At the HISS level, a neutral Zr monovacancy (V_Zr) in Sc2ZrPd3 (P4/mmm) (supercell of 24 atoms) shows a density of states within about 0.4 eV of the Fermi energy of 0.565 states/eV per atom. According to GGA-PBEsol, an Al substitutional on Ga (Al_Ga) in Hf2Mn3Ga (P63/mmc) (1-in-6 replacement) has a density of states within about 0.4 eV of the Fermi energy of 1.007 states/eV per atom. At the r²SCAN level, Si substituting for In in Hf4In2BN (P-3m1) (1 in 8) shows a density of states within about 0.4 eV of the Fermi energy of 0.352 states/eV per atom. At the r²SCAN level, neutral interstitial Nb (Nb_i) in ZnNbF6 (P312) (supercell of 24 atoms) shows a density of states within about 0.4 eV of the Fermi energy of 0.524 states/eV per atom. According to r²SCAN, Mg2Hf2Pt3 (R-3m) has a density of states within about 0.4 eV of the Fermi energy of 0.413 states/eV per atom. At the GGA-PBEsol level, Hf6CrSn2 (P-62m) shows a density of states within about 0.4 eV of the Fermi energy of 0.865 states/eV per atom. According to GGA-PBEsol, a neutral Sb-on-In antisite (site 3 of 5) in In5Ga2As2Sb5 (R3m) (42-atom cell) (remark: doubtful: it relaxed to a cell whose proportions differ from the given one's by over 8%) has a density of states within about 0.4 eV of the Fermi energy of 0.120 states/eV per atom. According to r²SCAN, neutral interstitial O (O_i) in CaPd4Au8 (C2/m) (supercell of 26 atoms) (remark: doubtful) has a density of states within about 0.4 eV of the Fermi energy of 0.353 states/eV per atom.